Simulation summary

Task: estimate the MS1 result for AgHF2 (silver bifluoride) [No. 194].
Answer: electron effective mass m* 0.58 m₀

Q: What does HSE06 hybrid DFT give for Na4Au2I5Cl [No. 12]?
A: The electron effective mass m* is 0.27 m₀.

Q: What does GGA-PBEsol give for CdBe4S3Te2 [Imm2]?
A: The electron effective mass m* is 0.56 m₀.

Task: estimate the BEEF-vdW result for C6H11AuCl2S3 [No. 19] (uniaxial strain ∥ [001]: +1%).
Answer: electron effective mass m* 2.79 m₀

Task: estimate the HSE06 hybrid DFT result for monoclinic tungsten trioxide [No. 14] (+4.5% [010]/[001] shear strain).
Answer: electron effective mass m* 0.43 m₀
In the lab, unstrained WO3 (P21/c) shows an electron mass of 0.9 m_e (298 K, approximate value).

Q: What does N12 give for hexagonal zinc telluride [No. 186] (biaxial ε∥ = -0.8%, (10-10) plane)?
A: The electron effective mass m* is 0.09 m₀.
Measurements on unstrained ZnTe (F-43m) find an electron mass of 0.12 m_e (average weighted mass).

Task: estimate the r²SCAN+D3(BJ) result for C8H6N2O2Se4 [No. 2] (biaxial ε∥ = +0.8%, (100) plane) (remark: doubtful).
Answer: electron effective mass m* 0.73 m₀

Task: estimate the GGA-PBEsol result for C6H8Cl2N2Pd [P2/c].
Answer: electron effective mass m* 1.71 m₀